When orthorhombic NaLi<sub>2</sub>N<sub>3</sub>O<sub>6</sub> [#44] is calculated with r2SCAN0 (remark: doubtful: it includes the strain energy of another functional's geometry), the NaNO<sub>2</sub>–LiNO<sub>2</sub> mixing energy (Imm2 endmembers as reference) is 11.48 meV atom⁻¹.